First-principles data

AlN:Zn,Ti (25 and 25 cat%, respectively), layered hexagonal structure with the layers fixed flat, fully relaxed, single Al24Zn12Ti12N48 SQS
functional: HSE06 on r²SCAN+rVV10 geometries
remark: this method missed its lab check
theoretical energy gap (counting any defect levels): 1.52 eV

Sc-doped polar orthorhombic Hf0.5Zr0.5O2 (Pca2₁) with Sc on 6.25% of cation sites and charge-compensating vacancies on 1.56% of O sites, (111) film with ε_xx = ε_yy = 0% in the film plane, one Hf15Zr15Sc2O63 SQS supercell, homogeneous reversal, former spacer layers carrying the polarization afterwards and former polar layers acting as spacers
functional: HSE06 on r²SCAN+rVV10 geometries
theoretical energy gap (at the transition state): 5.44 eV

La-substituted Al0.75Sc0.25N in the layered hexagonal phase, kept flat, with La at 8.33% cation-site occupancy, +1% biaxial strain relative to the wurtzite phase's (0001) plane, one Al32Sc12La4N48 SQS cell
functional: HSE06 on r²SCAN+rVV10 geometries
remark: this method missed its lab check
theoretical energy gap (counting any defect levels): 2.51 eV

Ca-doped polar orthorhombic Hf0.5Zr0.5O2 (Pca2₁) with Ca on 3.12% of cation sites and charge-compensating vacancies on 1.56% of O sites, Zr16Hf15CaO63 SQS supercell, one configuration, matched to the polar phase's (111) plane at -1% biaxial strain, own lowest-energy orientation
functional: HSE06 on r²SCAN+rVV10 geometries
remark: not checked against measurements
theoretical energy gap (counting any defect levels): 5.14 eV

dual cation-doped m-Hf0.5Zr0.5O2 (P21/c) with Y on 6.25% and Ga on 6.25% of cation sites and charge-compensating vacancies on 3.12% of O sites, fully relaxed, single Hf14Zr14Y2Ga2O62 SQS
functional: r²SCAN+rVV10
remark: not checked against measurements
theoretical energy gap (counting any defect levels): 4.37 eV

perovskite SrTiO3:Zr (1 Zr_Ti per 4 f.u.), (001) layer biaxially strained by 0%, P1 space group
functional: DD-PBE0 on r²SCAN+rVV10 geometries
remark: not checked against measurements; for one orientation of the dopants
theoretical energy gap: 3.95 eV

Al-doped polar orthorhombic ZrO2 (Pca2₁) with Al on 12.5% of cation sites and charge-compensating vacancies on 3.12% of O sites, no applied stress, one quasirandom Zr28Al4O62 supercell, lowest-energy route found for polarity inversion of 32 f.u., path unconstrained
functional: HSE06 on r²SCAN+rVV10 geometries
remark: the polar phase is strongly distorted
theoretical energy gap (at the transition state): 5.14 eV

perovskite SrTiO3:Ba (4 Ba_Sr per 8 f.u.), one quasi-random cell, (001) film at 0% biaxial strain, space group Cc
functional: HSE06 on r²SCAN+rVV10 geometries
remark: not checked against measurements; for one orientation of the dopants
theoretical energy gap: 3.62 eV

Y-doped polar orthorhombic Hf0.5Zr0.5O2 (Pca2₁) with Y on 6.25% of cation sites and charge-compensating vacancies on 1.56% of O sites, (111) film biaxially strained by -2%, one Hf15Zr15Y2O63 SQS, P reversal in 32 f.u., lowest path found, path unconstrained
functional: HSE06 on r²SCAN+rVV10 geometries
theoretical energy gap (at the transition state): 4.79 eV

polar Pca2₁ phase of Hf0.5Zr0.5O2 with 6.25 cat.% Sc and 6.25 cat.% Ta, fully relaxed, single Hf14Zr14Sc2Ta2O64 SQS
functional: HSE06 on r²SCAN+rVV10 geometries
remark: not checked against measurements
theoretical energy gap (counting any defect levels): 5.34 eV

P21/c Hf0.5Zr0.5O2 with 12.5% of the cations replaced by La, charge-balanced by O vacancies at 3.12% site concentration, Hf14Zr14La4O62 SQS supercell, one configuration, matched to the polar phase's (001) plane at 0% biaxial strain, own lowest-energy orientation
functional: r2SCAN meta-GGA
remark: not checked against measurements
theoretical energy gap (counting any defect levels): 4.12 eV

tetragonal (P42/nmc) Hf0.5Zr0.5O2 with La on 6.25% of the cation sites and compensating vacancies on 1.56% of the O sites, stress-free, one quasi-random Hf15Zr15La2O63 cell
functional: DFT (PBEsol)
remark: not checked against measurements; the tetragonal cell is distorted, and is tetragonal only on average
theoretical energy gap (counting any defect levels): 4.03 eV

layered hexagonal (held flat) GaN with Sc on 25% of the cation sites, stress-free, one quasi-random Ga36Sc12N48 cell
functional: HSE06 on r²SCAN+rVV10 geometries
remark: this method missed its lab check
theoretical energy gap (counting any defect levels): 2.81 eV

Mg and Ti co-doped wurtzite AlN (8.33% and 8.33% of cation sites, respectively), (0001) film, +2% biaxial strain, one Al40Mg4Ti4N48 SQS
functional: HSE06 on r²SCAN+rVV10 geometries
remark: this method missed its lab check
theoretical energy gap (counting any defect levels): 3.09 eV

a (001) superlattice of rutile TiO2 and ZrO2, 5 and 1 cation planes in turn, stress-free, space group Cmcm
functional: HSE06 on r²SCAN+rVV10 geometries
remark: not checked against measurements; the rutile cell can't hold a distortion that may lower it
theoretical energy gap: 3.59 eV

rutile TiO2 with 2 Al for Ti and 1 O vacancy in 16 formula units, lowest arrangement found, (110) film at 0% biaxial strain, space group Fmm2
functional: HSE06 on r²SCAN+rVV10 geometries
remark: not checked against measurements; for one orientation of the dopants
theoretical energy gap: 3.51 eV

antipolar Pbca phase of HfO2 with 6.25% of the cations replaced by La, another 6.25% by Y and 3.12% of the O atoms removed for charge compensation, fully relaxed, single Hf28La2Y2O62 SQS
functional: r²SCAN+rVV10
remark: not checked against measurements
theoretical energy gap (counting any defect levels): 4.52 eV

Ga-doped polar orthorhombic Hf0.5Zr0.5O2 (Pca2₁) with Ga on 6.25% of cation sites and charge-compensating vacancies on 1.56% of O sites, (001) thin film, in-plane biaxial strain +2%, one Hf15Zr15Ga2O63 quasirandom supercell, homogeneous ferroelectric switching with the path passing through the tetragonal polymorph
functional: HSE06 on r²SCAN+rVV10 geometries
remark: the tetragonal structure is distorted
theoretical energy gap (at the transition state): 5.05 eV

P21/c ZrO2 with 12.5% of the cations replaced by Sb, charge-balanced by O vacancies at 3.12% site concentration, fully relaxed, single Zr28Sb4O62 SQS
functional: r²SCAN+rVV10
remark: not checked against measurements
theoretical energy gap (counting any defect levels): 2.25 eV

monolayer α-In2Se3, -1% in-plane biaxial strain, relaxed starting from a polar phase, metal coordination number 4 in the lower sublayer and 6 in the upper
functional: HSE06 on r²SCAN+rVV10 geometries
remark: not checked against measurements; another form is lower than the polar one
theoretical energy gap: 1.59 eV

polar orthorhombic (Pca21) HfO2, epitaxially strained to the (011) plane of the polar phase at 0% biaxial strain, in its own lowest-energy orientation
functional: HSE06 on r²SCAN+rVV10 geometries
remark: not checked against measurements
theoretical energy gap: 6.14 eV

TiO2 (anatase, 12 f.u.) with 2 of the Ti sites occupied by Al and 1 of the O sites vacant, most stable configuration found, cell and ions fully relaxed, C2/m symmetry
functional: HSE06 on r²SCAN+rVV10 geometries
remark: not checked against measurements
theoretical energy gap: 4.28 eV

ZrO2:Y (monoclinic P21/c, 12.5 cat.% Y, compensating V_O at 3.12% of O sites, dopants sequentially filling adjacent cation planes ⊥ polar-phase c axis), Zr28Y4O62 cell at its equilibrium lattice parameters
functional: HSE06 on r²SCAN+rVV10 geometries
remark: not checked against measurements
theoretical energy gap (counting any defect levels): 5.09 eV

perovskite CaTiO3 with 1 Ga for Ti and 1 Nb for Ti in 8 formula units, lowest arrangement found, stress-free, space group P1
functional: HSE06 on r²SCAN+rVV10 geometries
remark: not checked against measurements
theoretical energy gap: 3.88 eV